First-principles data

elementary step CHNH* + * → HCN* + H* on Rh(111); rev-vdW-DF2 (remark: this method missed its lab check); Ea from the adsorbed reactant: 1.18 eV
cyclo[CH(SiH2)CHCHCHCH](a) → cyclo[CH(SiH)CHCHCHCH](a) + H(a) step on a CoSi2(111) slab with Si termination; RPBE//rev-vdW-DF2 (remark: the top lies below the separated reactants or products); Ea from the adsorbed reactant: -0.03 eV
reaction Al(CH3)2Cl* → Al(CH3)Cl* + CH3* on Al/Co-terminated CoAl(110) precovered with 1.9 (EtCp) per nm², 1.6 nm² cell; optB88-vdW//rev-vdW-DF2 (remark: the same calculation in rev-vdW-DF2 missed its lab check on clean surfaces' barriers; the program warned about an electronic state; it may split as it lands); Ea from the adsorbed reactant: 0.40 eV
dissociation step *W(CH3)4 → *W(CH3)3 + *CH3 on the (110) facet of W; rev-vdW-DF2 (remark: this method missed its lab check); Ea from the adsorbed reactant: 0.05 eV
reaction Mo(C6H6)2* → Mo(cyclo[CCHCHCHCHCH])(C6H6)* + H* on Mo(110) precovered with 1.7 C6H6 per nm², 1.75 nm² cell; r2SCAN+rVV10//rev-vdW-DF2 (remark: the same calculation in rev-vdW-DF2 missed its lab check on clean surfaces' barriers); Ea from the adsorbed reactant: 0.74 eV; transition-state energy relative to that on the clean surface, both referenced to the gas phase: 0.53 eV
reaction Al(C2H5)2(Cp)* → Al(C2H5)2* + (Cp)* on Al-terminated Al3Ta(110); r2SCAN+rVV10//rev-vdW-DF2 (remark: the same calculation in rev-vdW-DF2 missed its lab check); Ea from the adsorbed reactant: 0.20 eV; transition-state level on the energy profile, with the gas-phase reactant as zero: -0.67 eV
dissociation of adsorbed CHC into adsorbed CH and adsorbed atomic carbon on the Si-terminated (111) surface of C54 TiSi2; RPBE//rev-vdW-DF2 (remark: the surface itself rearranges); Ea from the adsorbed reactant: 0.84 eV
conversion of Ir(acac)3 adsorbed on Ir(211) to surface-bound Ir(CH3C(O)CC(CH3)O)(acac)2 plus one hydrogen adatom, acac: acetylacetonate; r2SCAN+rVV10//rev-vdW-DF2 (remark: the same calculation in rev-vdW-DF2 missed its lab check); Ea from the adsorbed reactant: 0.43 eV; transition-state level on the energy profile, with the gas-phase reactant as zero: -3.56 eV